Task: estimate the DFT (PBEsol) result for a neutral N vacancy in delta′-Ti2N [I4_1/amd] (30-atom simulation cell).
Answer: density of electronic states g(E) within roughly 0.4 eV on either side of the Fermi level 0.581 states/eV per atom

Task: estimate the DFT (PBE) result for Rh-site Pd in RhPt2 [P-3m1] (biaxial ε_∥ = +1.5% in (0001) ({111} in cubic indices), 11.1% Pd).
Answer: density of electronic states g(E) within roughly 0.4 eV on either side of the Fermi level 1.668 states/eV per atom

Q: What does WC give for a neutral Zn-on-Au antisite defect in B2 AuZn [Pm-3m] (32-atom simulation cell)?
A: The density of electronic states g(E) within roughly 0.4 eV on either side of the Fermi level is 0.235 states/eV per atom.

Q: What does DFT (r2SCAN) give for MnFe2O4 [Fd-3m]?
A: The density of electronic states g(E) within roughly 0.4 eV on either side of the Fermi level is 1.005 states/eV per atom, the spin polarization near the Fermi level is 6.14 % and the largest local magnetic moment (spin contribution) is 4.150 μ_B.
As measured, it has an ordered moment of 4.6 μB (spinel, for Mn, 4.2 K, tetrahedral A-site average, about 81% Mn, rest Fe, neutron diffraction).

Q: What does DFT (PBEsol) give for a neutral Ni-on-Co antisite defect in CoNiCu [I4mm] (27-atom simulation cell)?
A: The density of electronic states g(E) within roughly 0.4 eV on either side of the Fermi level is 1.002 states/eV per atom, the spin polarization near the Fermi level is -61.17 %, the total magnetization of the cell is 18.33 μ_B and the largest local magnetic moment (spin contribution) is 1.698 μ_B.

Q: What does DFT (PBE) give for RuCuAl4 [R-3m]?
A: The density of electronic states g(E) within roughly 0.4 eV on either side of the Fermi level is 0.402 states/eV per atom.

Q: What does rVV10 give for Cu substituting for Au in Mg5Au [R32] (1 in 4) (remark: doubtful)?
A: The density of electronic states g(E) within roughly 0.4 eV on either side of the Fermi level is 0.347 states/eV per atom.

Task: estimate the DFT (PBEsol) result for Si-site Ge in tetragonal WSi2 [I4/mmm] (1 in every 18 substituted).
Answer: density of electronic states g(E) within roughly 0.4 eV on either side of the Fermi level 0.136 states/eV per atom

Task: estimate the DFT (PBEsol) result for N-site As (site 2 of 4) in Hf3Nb5N8 [Pmm2] (1 in every 16 substituted).
Answer: density of electronic states g(E) within roughly 0.4 eV on either side of the Fermi level 0.323 states/eV per atom

Q: What does DFT (LDA) give for S-site Br (next to 2 Mo and 1 Zr) in ZrMoS4 [Pmma] (6.25% Br doping)?
A: The density of electronic states g(E) within roughly 0.4 eV on either side of the Fermi level is 0.515 states/eV per atom.

Q: What does DFT (PBEsol) give for half-Heusler MgCuBi [F-43m]?
A: The density of electronic states g(E) within roughly 0.4 eV on either side of the Fermi level is 0.177 states/eV per atom.

Task: estimate the DFT (r2SCAN) result for a neutral Pb vacancy (next to 1 C) in Pb3C2Ge [P3m1] (24-atom simulation cell).
Answer: density of electronic states g(E) within roughly 0.4 eV on either side of the Fermi level 0.276 states/eV per atom